Simulation summary

Within r2SCAN + a Boltzmann size-effect model, WC-type tantalum nitride (averaged over orientations, single crystal with fully diffuse surfaces) (remark: not checked against measurements; its bulk resistivity comes from a calculation that missed its lab check) is found to have a resistivity of a 5 nm wide square wire at 295 K of 565 μΩ-cm, a resistivity of a 10 nm wide square wire at 295 K of 309 μΩ-cm, a resistivity of a 20 nm wide square wire at 295 K of 178 μΩ-cm and a resistivity of a 50 nm wide square wire at 295 K of 95.4 μΩ-cm.

the gas-phase reaction Rh(hfac)3 + H2 → RhH(hfac)2 + Hhfac (hfac: hexafluoroacetylacetonato) was studied in r2SCAN-D4//PBE0-D3(BJ) (remark: not checked against measurements), where its heat of reaction at 298 K (ΔH, negative if exothermic) equals 87.4 kJ mol⁻¹.

the Zn–Kr pair (neutral atoms, isolated) (lowest electronic state found, head-on collision, by centre-of-mass energy) was studied in scalar-relativistic LDA (remark: not checked against measurements), where its minimum approach distance at an energy of 1000 eV equals 0.595 Å and its minimum approach distance at an energy of 3000 eV equals 0.4134 Å.

the reaction Ti(N(CH3)2)2* → Ti(N(CH3)2)* + N(CH3)2* on N/Ti-terminated TiN(100) was studied in rev-vdW-DF2 (remark: this method puts whole depositions too far uphill), where its ΔE of reaction with adsorbates at infinite separation equals 1.71 eV.